First-principles data

amorphous mixed oxide of indium, gallium and zinc in the atomic proportions 10:1:1, H atom (of a hydroxyl; nearest O at 1.037 and 1.43 Å; its O has In at 2.10 Å (which has 6 O), In at 2.20 Å (6 O), In at 2.27 Å (6 O)) at interstitial H (charge +1; as a hydroxyl; nearest metals In at 2.5 Å, In at 2.6 Å, In at 2.8 Å, In at 2.9 Å and In at 2.9 Å) by LAK on r²SCAN geometries (remark: such values missed their lab check, which had only other elements; a learned potential made the glass; the structure isn't a minimum in HSE06; includes a lasting rearrangement of the glass) → ²H QCC (C_Q) 0.115 MHz, electric-field-gradient (EFG) asymmetry η 0.16
gas-phase reaction SiCl3N(C(CH3)(NCH(CH3)2))(CH(CH3)2) → SiCl3N(C(CH3)(NCHCH3))(CH(CH3)2) + CH3 by r²SCAN+rVV10//PBE0-D3(BJ) (remark: not checked against measurements) → Δ_rH(298 K) 279.5 kJ/mol
adsorbed Si2Cl6 on Si-terminated tetragonal MoSi2(112) by detailed balance with unit sticking on r²SCAN+rVV10//rev-vdW-DF2 (remark: the same calculation in rev-vdW-DF2 missed its lab check on binding energies) → log10 k_des(200 °C) in s⁻¹ 11.3, log10 k_des(300 °C) in s⁻¹ 12.2, log10 k_des(400 °C) in s⁻¹ 12.8
m-HfO2, Re-for-Hf substitution, total spin moment of 1 μB in the +2 charge state and 2 μB in the +1 charge state by DFT (r2SCAN) (remark: the host also self-traps holes; such barriers missed their lab check, and real ones can be far lower) → hole capture barrier E_b (classical, CCD, initial charge state q = +1) 0.07 eV, E_b (Marcus), hole capture, q = +1 0.05 eV